{"formula": "zinc and titanium co-doped Al₀.₇₅Sc₀.₂₅N, rocksalt phase, at 8.33% and 8.33% of the cation sites, respectively", "case": "fully relaxed, single Al₂₈Sc₁₂Ti₄Zn₄N₄₈ SQS", "xc": "r2SCAN+rVV10", "effective CN of Al": 5.8, "average bond length of Al [Å]": 2.061, "effective CN of Sc": 5.9, "average bond length of Sc [Å]": 2.162, "effective CN of Zn": 5.8, "average bond length of Zn [Å]": 2.172}
{"formula": "layered hexagonal (held flat) Al0.75Sc0.25N with C on 4.17% of the anion sites and O on 4.17% of the anion sites", "case": "fully relaxed, single Al₃₆Sc₁₂C₂N₄₄O₂ SQS", "xc": "r2SCAN+rVV10", "effective CN of Al": 4.4, "average bond length of Al [Å]": 1.959, "effective CN of Sc": 4.9, "average bond length of Sc [Å]": 2.112, "effective CN of N": 4.5, "average bond length of N [Å]": 1.988}
{"formula": "layered hexagonal Al₀.₇₅Sc₀.₂₅N alloyed with Mg and Hf (2.08% and 2.08% of the cation sublattice, respectively), flat layers imposed", "case": "fully relaxed, single Al₃₄Sc₁₂HfMgN₄₈ SQS", "xc": "r2SCAN+rVV10", "effective CN of Al": 4.5, "average bond length of Al [Å]": 1.969, "effective CN of Sc": 4.9, "average bond length of Sc [Å]": 2.106, "effective CN of Mg": 4.7, "average bond length of Mg [Å]": 2.079}
{"formula": "layered hexagonal AlN alloyed with Li and Hf (8.33% and 16.7% of the cation sublattice, respectively), flat layers imposed", "case": "fully relaxed, single Al₃₆Hf₈Li₄N₄₈ SQS", "xc": "r2SCAN+rVV10", "effective CN of Al": 4.5, "average bond length of Al [Å]": 1.958, "effective CN of Hf": 4.8, "average bond length of Hf [Å]": 2.081, "effective CN of Li": 4.6, "average bond length of Li [Å]": 2.099}
{"formula": "beryllium and tin co-doped AlN, rocksalt phase, at 25% and 25% of the cation sites, respectively", "case": "fully relaxed, single Al₂₄Be₁₂Sn₁₂N₄₈ SQS", "xc": "r2SCAN+rVV10", "effective CN of Al": 5.6, "average bond length of Al [Å]": 2.039, "effective CN of Sn": 5.8, "average bond length of Sn [Å]": 2.148, "effective CN of Be": 3.0, "average bond length of Be [Å]": 1.709}